Simulation summary

Q: What does r2SCAN give for BaZnTi2N4 (No. 166)?
A: The ΔH<sub>f</sub> is -0.97 eV atom⁻¹.

Task: estimate the r2SCAN result for TiN (P6<sub>3</sub>/mmc, #194).
Answer: ΔH<sub>f</sub> -1.83 eV atom⁻¹
When TiN (Fm-3m) is measured, the formation enthalpy is -337.6 kJ/mol, or -1.749 eV/atom (298.15 K).

Task: estimate the HSE06 result for LaAl<sub>25</sub>O<sub>38</sub> (P-6m2, #187).
Answer: ΔH<sub>f</sub> -3.06 eV atom⁻¹

Task: estimate the r2SCAN+rVV10 result for ZrSi2S6 (C2/c).
Answer: ΔH<sub>f</sub> -0.99 eV atom⁻¹

Task: estimate the r2SCAN+U result for 2H-BaCoO3 (P63/mmc).
Answer: ΔH<sub>f</sub> -1.96 eV atom⁻¹

Q: What does r2SCAN give for Mg<sub>2</sub>O (R-3m, #166)?
A: The ΔH<sub>f</sub> is -1.80 eV atom⁻¹.

Task: estimate the r2SCAN result for K3Cu8Co2S8 (I4/mmm).
Answer: ΔH<sub>f</sub> -0.57 eV atom⁻¹

Task: estimate the r2SCAN+rVV10 result for TaSe (P2<sub>1</sub>/m, #11).
Answer: ΔH<sub>f</sub> -0.72 eV atom⁻¹

Q: What does r2SCAN give for Sr<sub>2</sub>SnWO<sub>6</sub> (P-3, #147)?
A: The ΔH<sub>f</sub> is -2.61 eV atom⁻¹.

Q: What does r2SCAN give for Sr<sub>2</sub>FeAuS<sub>4</sub> (Cmcm, #63)?
A: The ΔH<sub>f</sub> is -1.33 eV atom⁻¹.

Task: estimate the r2SCAN+rVV10 result for BiCuVO<sub>6</sub> (Pc, #7).
Answer: ΔH<sub>f</sub> -1.44 eV atom⁻¹

Task: estimate the r2SCAN result for Y<sub>3</sub>Rh<sub>2</sub>Ge (P2<sub>1</sub>/m, #11).
Answer: ΔH<sub>f</sub> -0.88 eV atom⁻¹

Q: What does HSE06 give for AgO (P2<sub>1</sub>/c, #14)?
A: The ΔH<sub>f</sub> is 0.10 eV atom⁻¹.
In experiments on it, the formation enthalpy is -5.8 kcal/mol for Ag2O2 (298 K).

Task: estimate the r2SCAN result for SrCdAlF<sub>7</sub> (Cmce, #64).
Answer: ΔH<sub>f</sub> -3.58 eV atom⁻¹

Q: What does r2SCAN+rVV10 give for cuprostibite (Cu<sub>2</sub>Sb) (treated as non-magnetic)?
A: The ΔH<sub>f</sub> is 0.02 eV atom⁻¹.
Experimentally, Cu2Sb (γ, P4/nmm) has a formation enthalpy of -12.6 kJ/mol.

Task: estimate the r2SCAN result for AlGe<sub>4</sub> (Cmcm, #63) (treated as non-magnetic).
Answer: ΔH<sub>f</sub> 0.01 eV atom⁻¹